Computed values

MgCd3SeTe3 [P3m1], (11-20)-oriented surface, 11.3 Å thin film by hybrid DFT (HSE06) → electron affinity χ 3.7 eV
Ba2Zr3O8 [C2/m], (110)-oriented surface, 17.2 Å thin film by SG4 → electron affinity χ 1.1 eV
CrAlF6 [R-3], (11-20) surface, 12.4 Å film by DFT (r2SCAN) → electron affinity χ 6.2 eV
SrIn2I4 [C2/m], (100)-oriented surface, 18.2 Å thin film by PBEsol+D3(BJ) → electron affinity χ 3.3 eV